Calculated properties

β-silicon nitride, $\mathrm{B_{Si}}$-$\mathrm{P_{Si}}$, charge +1, spin 1/2, about C1 symmetry, nucleus: P with 4 N at 1.65 to 1.67 Å, part of the defect, 4.1 Å from the atom with the most spin / HSE06 hybrid DFT / Voronoi spin population of the atom 0.000 electrons
Mg-V co-doped wurtzite AlN with 4.17% Mg and 2.08% V on the cation sites, zero pressure, one Al$_{45}$Mg$_2$VN$_{48}$ SQS / DFT-LDA (remark: the same calculation in r2SCAN+rVV10 missed its lab check) / optical dielectric constant normal to the c-axis 4.67 / ε∞ (E ∥ c) 4.97